DFT (PBEsol) run on Cu₂ZnHfS₄ (I4̄2m, tetragonal), +1.6% biaxial strain in the (001) plane, other dimensions held finished: lowest optical phonon at the zone centre (negative if imaginary) = 65.21 cm⁻¹
DFT (PBEsol) run on chalcopyrite AgGaS₂ finished: lowest optical phonon at the zone centre (negative if imaginary) = 33.31 cm⁻¹
r2SCAN meta-GGA run on MgIn2Se4 (I-42m), -0.8% biaxial strain in the (110) plane finished: lowest optical phonon at the zone centre (negative if imaginary) = 65.48 cm⁻¹
DFT-LDA run on 1T-SnSe2 (P-3m1), +3.38% shear strain between [11-20] and [0001] finished: lowest optical phonon at the zone centre (negative if imaginary) = 125.1 cm⁻¹
HSE06 hybrid DFT run on 4H-Ag, +2.4% uniaxial strain along [11-20] finished: lowest optical phonon at the zone centre (negative if imaginary) = 42.23 cm⁻¹
DFT-LDA run on ZrPt₃S₈ (P3̄m1, trigonal) finished: lowest optical phonon at the zone centre (negative if imaginary) = -132.3 cm⁻¹
SevenNet-l3i5 (machine-learned potential) run on Ta₂VMoC₄ (R3m, rhombohedral) finished: lowest optical phonon at the zone centre (negative if imaginary) = 42.06 cm⁻¹
MACE-MPA-0+D3(BJ) (machine-learned potential) run on YSeI (Pmmn), -3% biaxial strain in the (001) plane, other dimensions held finished: lowest optical phonon at the zone centre (negative if imaginary) = 39.68 cm⁻¹
DFT (PBEsol) run on MgZrCuZn (F4̄3m, cubic) finished: lowest optical phonon at the zone centre (negative if imaginary) = 126.8 cm⁻¹
PET-OMAD-S+D3(BJ) (machine-learned potential) run on RbNa2SbSeS3 (Cm) finished: lowest optical phonon at the zone centre (negative if imaginary) = 53.59 cm⁻¹
r2SCAN meta-GGA run on SrNiP (P6̄m2, hexagonal), on the lattice of SrPtP finished: lowest optical phonon at the zone centre (negative if imaginary) = 112.7 cm⁻¹
r2SCAN meta-GGA run on B4 MgSe, +1.5% uniaxial strain along [1-100] finished: lowest optical phonon at the zone centre (negative if imaginary) = 60.60 cm⁻¹